Compound	Space group	Case	Functional	Remark	Result
wurtzite gallium mononitride	P6_3mc	Na_Ga, spin magnetic moments of 2 and 1 μB in charge states 0 and -1, respectively	HSE06	the carrier changes its orbital on the way; such barriers missed their lab check, and real ones can be far lower	Marcus capture barrier (electron capture at charge 0) 1.68 eV; Marcus capture barrier (hole capture at charge -1) 0.06 eV
hydroxylated m-ZrO2(-111) surface (4.5 bridging OH/nm²)	-	reaction O-H* + MoCl5 → O-MoCl4* + HCl at a full inhibitor layer of aniline (bound by aniline + OH* → C6H6N* + H2O; 2.3 per nm²), less one molecule per cell,, 10 Pa gas pressure, 1.33 nm² cell	transition-state theory on r²SCAN+rVV10	not checked against measurements; with estimated vibrations	Arrhenius activation energy of desorption of the gaseous product (400 °C) 0.46 eV; log10 of the prefactor of desorption of the gaseous product in s⁻¹ (400 °C) 15.5; log10 of the rate constant of desorption of the gaseous product in s⁻¹ (400 °C) 12.0
gas-phase dissociation WF5(OSiMe3) → WF4(OSiMe3) + F	-	-	r²SCAN-D4//ωB97X-D3(BJ)	not checked against measurements	bond dissociation energy at 0 K 5.41 eV
rock-salt magnesium monoxide	-	V_Mg, charge -2, atom: Mg with 6 O at 1.98 to 2.12 Å, 4.2 Å from the defect	r²SCAN	-	Bader charge of Mg (ground state) 1.66 e; change in the Bader charge of Mg (from the perfect crystal) -0.01 e
Ru(EtCp)2 adsorbed on bare bixbyite Y2O3(111)	-	undissociated, 0.52 molecules/nm²	RPBE-D3//r²SCAN+rVV10	not checked against measurements	adsorption energy (negative if bound) -1.23 eV
vapor-phase SiH2 insertion into a bond of IrCl3 producing Ir(SiH2Cl)Cl2	-	-	PW6B95-D3(BJ)//ωB97X-D3(BJ)	the same calculation in ωB97M-V missed its lab check on transition metals' reaction enthalpies; strong spin-orbit coupling is left out	reaction enthalpy at 298 K -411.7 kJ/mol
amorphous SiO2 with 4.1 OH per nm²	-	tricarbonyl(1,3-cyclohexadiene)ruthenium adsorbed on a full inhibitor layer of bis(dimethylamino)dimethylsilane (bound by SiMe2(NMe2)2 + H* → SiC4H12N* + C2H7N; 2.1 per nm²), 1.45 nm² cell, gas at 10 Pa	transition-state theory on ωB97M-V//r²SCAN+rVV10	not checked against measurements; one patch of a glass that a learned potential made; the slab has a lower form; with estimated vibrations	log10 of the equilibrium fractional coverage by the intact molecule, ignoring reactions (250 °C) -7.2
the fcc Rh(111) / 7 atomic planes of Ti-terminated rock-salt TiN(111) / fcc Rh(111) junction	-	listed from the bottom up, matched at 9:7:9 surface cells, strained by up to 1.2%, each crystal's close-packed rows turned from the last one's by 19° then 19°, the two leads twinned	r²SCAN	this method missed its lab check; an idealized interface	work of adhesion (between the TiN and the upper Rh) 5.50 J/m²
aqueous cleavage of the Si-O bond of Si(OH)2-O in the ring Si(OH)2O(SiH2O)4 (a cluster model of SiO2) by HF	-	explicit solvation by 3 further H2O, 1 mol dm⁻³ etchant, associative mechanism as an alternative to the lowest route found	r²SCAN-D4/SMD//B3LYP-D4	this method missed its lab check	Gibbs energy barrier at 25 °C (largest rise from the reactants or any minimum reached first) 42.4 kJ/mol
reaction Co(tmeda)(C2H5)Cl* → Co(tmeda)(C2H4)Cl* + H* on Al/Co-terminated CoAl(110)	-	tmeda: tetramethylethylenediamine	harmonic transition-state theory on rev-vdW-DF2	this method missed its lab check on barriers; a pose with a barely broken bond is lower; the program warned about an electronic state	log10 of the backward rate constant in s⁻¹ (300 °C, per site at unit coverages) 0.7
formation of Mo(CH3O)(OH)Cl3 from MoOCl3 and CH3OH via gas-phase addition	-	-	CCSD(T)//ωB97X-D3(BJ)	not checked against measurements; its basis overbinds saddles with such heavy atoms, so the barrier is probably too low	activation enthalpy at 298 K (from separated reactants, doublet path) 72.7 kJ/mol
gaseous Hf(OH)	-	name: hydroxohafnium	ωB97X-D3(BJ)	-	harmonic wavenumber (mode 1 of 4 in ascending order) 211 cm-1; harmonic wavenumber (mode 2 of 4 in ascending order) 224 cm-1; harmonic wavenumber (mode 3 of 4 in ascending order) 714 cm-1; harmonic wavenumber (mode 4 of 4 in ascending order) 4011 cm-1
amorphous Al2O3 with 7.2 OH/nm²	-	isopropoxodimethylaluminium adsorbed on a full inhibitor layer of aniline (bound by aniline + OH* → C6H6N* + H2O; 4.5 per nm²), 10 Pa gas pressure, 1.11 nm² cell	transition-state theory on rev-vdW-DF2//r²SCAN+rVV10	not checked against measurements; one patch of a glass that a learned potential made; the slab has a lower form; with estimated vibrations	log10 of the equilibrium fractional coverage by the intact molecule, ignoring reactions (250 °C) -9.9
dangling bond of C3≡Si• type near the SiO2 interface with both polar faces of 4H-SiC (model 2)	-	0.7 Å into the 4H-SiC from interface 1, the Si face, (0001), of 4H-SiC against SiO2, total charge 0, reaction: Si• + H2 → Si-H + H	r²SCAN	one path at one site in one model; the end is hardly a minimum; only H's modes are counted; the same calculation in HSE06 missed its lab check	zero-point correction to the forward barrier (with hydrogen) -0.148 eV; zero-point correction to the forward barrier (with deuterium) -0.104 eV; zero-point correction to the reverse barrier (with hydrogen) -0.039 eV; zero-point correction to the reverse barrier (with deuterium) -0.028 eV; zero-point correction to the reaction energy (with hydrogen) -0.108 eV; zero-point correction to the reaction energy (with deuterium) -0.077 eV
pristine amorphous InGaZnO4 surface	-	etch step CCl4(g) → CCl3 (on 1 Ga and 1 O) + Cl (on 2 Zn) (CCl4 breaking its C-Cl bond), 1.16 nm^2 surface supercell	r²SCAN+rVV10	one patch of a glass that a learned potential made	zero-point correction to the adsorption energy before reaction 0.02 eV; zero-point correction to the reaction energy (from the separated reactants to the product) 0.04 eV
Mg-doped rocksalt ZnO with 25% of the cation sites substituted	-	cell and ions relaxed to zero stress, single Zn36Mg12O48 SQS cell	HSE06 on r²SCAN+rVV10 geometries	not checked against measurements	highest filled level relative to the wurtzite phase's (aligned at the anions) 0.24 eV; lowest empty level relative to the wurtzite phase's (aligned at the anions) 0.52 eV
Mg(SH) + SH⁺ product channel in the gas-phase dissociation of Mg(SH)2⁺	-	-	ωB97M-V//ωB97X-D3(BJ)	not checked against measurements	dissociation energy at 0 K 4.68 eV
cyclic adsorbate cyclo[C(CH2CH3)CH2CH2CH2CH2CH] on a Mo(111) slab	-	-	detailed balance with unit sticking on optB88-vdW//rev-vdW-DF2	the same calculation in rev-vdW-DF2 missed its lab check on binding energies	log10 of the desorption rate constant in s⁻¹ (200 °C) 3.1; log10 of the desorption rate constant in s⁻¹ (300 °C) 5.8; log10 of the desorption rate constant in s⁻¹ (400 °C) 7.7
H2Se adsorbed on β-Si3N4(0001) with 6.0 NH2 and 6.0 NH per nm²	-	coverage 0.67 per nm², intact	ωB97M-V//r²SCAN+rVV10	not checked against measurements; at best metastable, as a reacted form is lower in r2SCAN+rVV10	adsorption energy (negative if bound) -0.30 eV
CaF2-type platinum dialuminide	-	structure optimized with r2SCAN	PBEsol	-	ballistic conductance per area (across the (001) plane) 0.926 ×10¹⁵ S/m²; ballistic conductance per area (across the (110) plane) 0.896 ×10¹⁵ S/m²; ballistic conductance per area (across the (111) plane) 0.928 ×10¹⁵ S/m²
substitutional Cl on the S site in a freestanding puckered GeS monolayer	-	-	HSE06	the same atoms are lower as another defect; not checked against measurements	formation energy when neutral (from Cl2 gas and α-S) 0.71 eV
monoclinic HfO2	P21/c	Br on O's site, on the O site with 3 Hf neighbours at a mean 2.08 Å, net spin 0 μB at charge +5 and 1 μB at charge +4	DD-r²SCAN	it has rearranged away from the named sites; a lower electronic state was found; one charge is never the lowest (negative U); an unsure charge correction; such barriers missed their lab check, and real ones can be far lower	Marcus capture barrier (electron capture at charge +5) 1.80 eV
amorphous Ga-Zn oxide (Ga:Zn = 2:1)	-	O atom (bonded to 2 Ga and 1 Zn; 3.85 Å from the defect) at an O vacancy holding two H (charge +2; as one H on metal and a hydroxyl; the missing O was bonded to 3 Ga; nearest metals Ga at 1.6 Å, Ga at 2.0 Å, Ga at 2.3 Å, Zn at 3.1 Å and Ga at 3.2 Å)	LAK on r²SCAN geometries	such values missed their lab check; a learned potential made the glass	quadrupole coupling C_Q of ¹⁷O 4.43 MHz
gas-phase reaction PH2Ph → PH + C6H6	-	-	transition-state theory on ωB97M-V//PBE0-D3(BJ)	not checked against measurements; spin-contaminated; a structure keeps a stray imaginary mode; the products need a change of spin	log10 of the high-pressure rate constant in s⁻¹ (200 °C) -15.3; log10 of the high-pressure rate constant in s⁻¹ (300 °C) -10.3; log10 of the high-pressure rate constant in s⁻¹ (400 °C) -6.8